Simulation summary

GGA-PBEsol run on CoFe [R-3m], (10-10) surface, 5.7 Å film finished: maximum atom-resolved spin moment = 2.822 Bohr magnetons